At the r2SCAN+D3(BJ) level, a neutral vacancy on the Ti sublattice (VTi) in TiPt₂S₂Se₄ (space group #164) (36-atom cell, chemical potentials of the pure elements) shows a ΔEf of 7.37 eV.
According to MACE-MPA-0 (machine-learned potential), neutral Ar at an interstitial site (Arᵢ) in ThIrSi₃ (space group #107) (-2% biaxial epitaxial strain on (001) (ordered-phase indexing), 25-atom simulation cell, elemental phases as reference) has a ΔEf of 1.45 eV.